Calculations on an InGaP2 (100) [P-4m2] [zincblende (110)]/InGaAs2 (112) [P-4m2] [zincblende (110)] stack, fit 3 with DFT-HSE06 (remark: not checked against measurements) yield a valence band offset ΔE_v (positive if lower in InGaAs2) of -0.49 eV and a conduction band offset ΔE_c (positive if lower in InGaAs2) of 0.71 eV.
Calculations on Sc5Ge3 (10-10) [P6_3/mcm] on Co3O4 (110) [Fd-3m] with r²SCAN+rVV10 with HSE06 band edges (remark: this method failed a lab check: a barrier's change between two metals on one substrate) yield an electron Schottky barrier of 1.37 eV and a hole Schottky barrier of 1.83 eV.
With r²SCAN+rVV10, we obtain for TmTl (100) [Pm-3m] deposited on Ba2ZnBi2 (010) [Ibam] (remark: this method failed a lab check: work of separation) a work of separation W_sep of 1.57 J m-2.
Calculations on an YOF (0001) [R-3m]/SiO2 (101) [I-42d] stack with r²SCAN+rVV10 with HSE06 band edges yield a valence band offset ΔE_v (positive if lower in SiO2) of 1.03 eV and a conduction band offset ΔE_c (positive if lower in SiO2) of -0.14 eV.
With a dielectric-dependent hybrid with spin–orbit coupling, we obtain for the PbSnO3/LaScO3 heterojunction on KNbO3(001) a valence band offset ΔE_v (positive if lower in LaScO3) of 0.380 eV, a calculated energy gap of PbSnO3 of 3.180 eV and a calculated energy gap of LaScO3 of 6.197 eV.
With DFT-r2SCAN, we obtain for the interface between ScB12 and GaN (000-1) a γ_int of 0.37 J m-2.
With HSE06 with spin–orbit coupling, we obtain for the Al0.0625Ga0.9375P/Al0.6875Ga0.3125As0.4375P0.5625 heterojunction on GaAs0.0625P0.9375(001) a conduction band offset ΔE_c (positive if lower in Al0.0625Ga0.9375P) of -0.337 eV, a valence band offset ΔE_v (positive if lower in Al0.6875Ga0.3125As0.4375P0.5625) of 0.019 eV, a calculated energy gap of Al0.0625Ga0.9375P of 2.200 eV and a calculated energy gap of Al0.6875Ga0.3125As0.4375P0.5625 of 1.882 eV.
With r²SCAN with hybrid band edges, we obtain for amorphous Sc0.6Nd0.4O1.5 on 4H-SiC (remark: a learned potential made the glass; this method failed a lab check: barrier for electrons; 4f levels left out) a CBO (Sc0.6Nd0.4O1.5 relative to 4H-SiC) of 0.071 eV.
With r²SCAN+rVV10, we obtain for P63/m Si3N4(11-20) on C2/m HgCdO2(010) a work of separation W_sep of 2.93 J m-2, a minimum interfacial distance of 1.59 Å and an interfacial dipole energy of 1.92 eV.
Calculations on a 4H-SiC channel with a Tm0.9Ba0.1O1.45 dielectric with r²SCAN with hybrid band edges (remark: a learned potential made the glass; 4f levels left out) yield a VBO (hole barrier) of 2.379 eV.
With r²SCAN+rVV10 with HSE06 band edges, we obtain for a ZnAl2Te4 (100) [I-4]/Ga2O3 (100) [C2/m] stack a valence band offset ΔE_v (positive if lower in Ga2O3) of 1.71 eV and a conduction band offset ΔE_c (positive if lower in Ga2O3) of -0.27 eV.
With r²SCAN+rVV10, we obtain for Co (10-11) [P6_3/mmc] deposited on ZrC (100) [Fm-3m] a work of separation W_sep of 3.19 J m-2, a minimum interfacial distance of 1.94 Å and a Φ(Co) − Φ(ZrC) of 0.81 eV.
With r²SCAN with hybrid band edges, we obtain for a GaN channel with an Y0.9Nb0.1O0.97N0.42 dielectric (remark: a learned potential made the glass; this method failed a lab check: barrier for electrons) a CBO (Y0.9Nb0.1O0.97N0.42 relative to GaN) of 1.059 eV.
With r²SCAN+rVV10 with dielectric-dependent hybrid r²SCAN band edges, we obtain for a CuGaTe2 (110) [I-42d]/CuInSe2 (110) [I-42d] stack (remark: this method missed its lab check) a conduction band offset ΔE_c (positive if lower in CuInSe2) of 0.93 eV.
With HSE06 with spin–orbit coupling, we obtain for the Al0.375Ga0.625P/Al0.1875Ga0.8125As0.125P0.875 heterojunction on Al0.375Ga0.625P(001) a conduction band offset ΔE_c (positive if lower in Al0.375Ga0.625P) of 0.111 eV, a valence band offset ΔE_v (positive if lower in Al0.1875Ga0.8125As0.125P0.875) of -0.214 eV, a calculated energy gap of Al0.375Ga0.625P of 2.235 eV and a calculated energy gap of Al0.1875Ga0.8125As0.125P0.875 of 2.132 eV.
With DFT-r2SCAN, we obtain for H as an interstitial at the interface of NiGe(010) on Ge(001) (1.55×10¹⁴ per cm²) (remark: another sort of site lies lower; an idealized interface; this method failed its lab check) a segregation energy relative to bulk germanium of -1.34 eV, a dopant energy at the interface relative to that in bulk NiGe of -0.48 eV and an impurity energy in bulk NiGe relative to bulk germanium of -0.85 eV.
Calculations on VPt2 on GaN(0001) with DFT-r2SCAN yield a γ_int of 1.64 J m-2.
Calculations on Ta (110) [Im-3m] on HfS2 (0001) [P-3m1] with r²SCAN+rVV10 with HSE06 band edges (remark: this method failed a lab check: a barrier's change between two metals on one substrate) yield an electron Schottky barrier of 0.22 eV and a hole Schottky barrier of 1.63 eV.
Calculations on YbHg (110) [Pm-3m] deposited on HfB2 (10-11) [P6/mmm] with r²SCAN+rVV10 yield a work of separation W_sep of 2.37 J m-2, a minimum interfacial distance of 2.47 Å and a Φ(YbHg) − Φ(HfB2) of -0.92 eV.
Calculations on the Cd0.9375Mg0.0625S0.5Te0.5/Hg0.125Mg0.875Se heterojunction on GaSb(001) with HSE06 with spin–orbit coupling yield a conduction band offset ΔE_c (positive if lower in Cd0.9375Mg0.0625S0.5Te0.5) of 0.285 eV, a valence band offset ΔE_v (positive if lower in Hg0.125Mg0.875Se) of 0.826 eV, a calculated energy gap of Cd0.9375Mg0.0625S0.5Te0.5 of 1.411 eV and a calculated energy gap of Hg0.125Mg0.875Se of 2.522 eV.
Calculations on the Tl (0001)/layered boron nitride-structured BN (0001) interface with r²SCAN+rVV10 with HSE06 band edges yield an electron Schottky barrier of 2.24 eV.
With DFT-r2SCAN, we obtain for the interface between ZrSi and GaAs (110) a γ_int of 0.24 J m-2.
Calculations on a Si2CN4 (100) [Aea2]/SrF2 (110) [Fm-3m] stack with r²SCAN+rVV10 with HSE06 band edges yield a valence band offset ΔE_v (positive if lower in SrF2) of 3.17 eV and a conduction band offset ΔE_c (positive if lower in SrF2) of -0.14 eV.
Calculations on ZrO2 (110) [Pca2_1] deposited on GaSb (110) [F-43m] with r²SCAN+rVV10 yield a work of separation W_sep of 0.69 J m-2, a minimum interfacial distance of 1.87 Å and an interfacial dipole energy of -1.68 eV.